Computed values

RPBE on r²SCAN geometries run on tantalum disilicide (space group #180), substitutional hafnium on the tantalum site (Hf_{Ta}) (remark: not checked against measurements) finished: solution energy of Hf relative to bulk Hf and bulk Ta = -0.06 eV
PBE0-D3(BJ) on r²SCAN+rVV10 geometries run on amorphous-phase As2Se3, one CO2 molecule, site of lowest insertion energy in one supercell, nearest atom of the unperturbed glass 2.96 Å from its center, tightest contact O–As 3.15 Å (remark: not checked against measurements; a learned potential made the glass) finished: incorporation energy relative to the isolated gas species (negative if bound) = -0.43 eV
optB86b-vdW on r²SCAN geometries run on TiAlN2 (space group #141), interstitial indium atom (In_{i}), atomically ordered alloy (remark: not checked against measurements; it pushes an atom of Ti off its site) finished: In defect formation energy (reference: elemental bulk In) = 12.39 eV
r²SCAN+rVV10 on rescaled r²SCAN geometries run on TiB2 (space group P6/mmm), C trapped at a vacancy of B, C next to 3 B, including the vacancy's formation, C taken from CH4 with release of H2, removed B referred to the pure element (remark: not checked against measurements) finished: solution energy E_sol excluding zero-point energy = 2.72 eV, solution energy with zero-point vibrational energy (ZPVE) evaluated at the r2SCAN level = 2.16 eV
PBEsol on r²SCAN geometries run on Ti2AlN (space group #194), substitutional lithium on the aluminum site (Li_{Al}) (remark: not checked against measurements) finished: solution energy of Li relative to bulk Li and bulk Al = 1.55 eV
PBEsol on r²SCAN geometries run on rhodium monosilicide (space group #62), substitutional manganese on the rhodium site (Mn_{Rh}) (remark: not checked against measurements) finished: solution energy of Mn relative to bulk Mn and bulk Rh = 1.36 eV
r²SCAN+rVV10 on r²SCAN geometries run on single W interstitial in borosilicate glass containing four B per 15 Si atoms, q = +3, EF = Eg/2 above the VBM, average of the lowest-energy sites of all cells (remark: not checked against measurements; the glass is a bond-switching model) finished: solution energy with respect to elemental bulk W = 10.08 eV, E_sol (ref. free W atom) = 1.72 eV
r2SCAN run on nickel disilicide (space group #225), substitutional tantalum on the silicon site (Ta_{Si}) (remark: not checked against measurements) finished: solution energy of Ta relative to bulk Ta and bulk Si = 0.81 eV